Computed values

Q: What does r²SCAN give for substitutional Sn on an Ga site near the amorphous HfO<sub>2</sub>/amorphous InGa<sub>3</sub>Zn<sub>2</sub>O<sub>8</sub> interface (z = 2.6 Å into a-InGa<sub>3</sub>Zn<sub>2</sub>O<sub>8</sub> (z = 0 at interface 1), bonding neighbors: 4 O) (remark: one site in one model; shallow levels aren't counted)?
A: The stable charge q between the valence and conduction band edges of a-InGa<sub>3</sub>Zn<sub>2</sub>O<sub>8</sub> is 1 e.